Calculated properties

HSE06 run on tetragonal scheelite bismuth vanadium tetraoxide finished: calculated bandgap = 3.24 eV
r2SCANh run on Ag11CuAl12Se12S12 (#1) finished: calculated bandgap = 2.60 eV
HSE06 run on C2Te2F6 (#14) finished: calculated bandgap = 3.43 eV
HSE06 run on Ba3Er2O5Cl2 (#139) (remark: 4f levels left out) finished: calculated bandgap = 5.22 eV
r2SCAN+rVV10 run on Te2SeO7 (Pmn21) finished: calculated bandgap = 3.64 eV
r2SCAN run on LaZn3Si (#107) finished: calculated bandgap = 0.00 eV
r2SCANh run on Mg8Cd3BeS12 (#1) finished: calculated bandgap = 3.87 eV
GW (G0W0@r2SCAN) run on Y2TeSe2 (#71), start: r²SCAN finished: calculated bandgap = 2.61 eV
HSE06 run on defect chalcopyrite zinc selenogallate finished: calculated bandgap = 2.52 eV; vs measured: band gap = 2.2 eV (defect chalcopyrite, 298 K, approximate)
HSEsol run on Ag16In15GaSe16S16 (C2) finished: calculated bandgap = 1.21 eV
evGW0 run on ZnBeSe2 (I-42d) finished: calculated bandgap = 4.27 eV
DD-r2SCANH with spin-orbit coupling run on Sr2TaN3 (#15) finished: calculated bandgap = 4.07 eV
r2SCAN run on V40C17 (#2), without spin polarization finished: calculated bandgap = 0.00 eV
r2SCAN+rVV10 run on Zn4SeS3 (P-43m) finished: calculated bandgap = 2.40 eV
HSE06 run on BaErCuS3 (#63) (remark: 4f levels left out) finished: calculated bandgap = 2.12 eV
HSE06 run on CdIn2S4 (Fd-3m) finished: calculated bandgap = 2.21 eV; vs measured: band gap = 2.3 eV (spinel)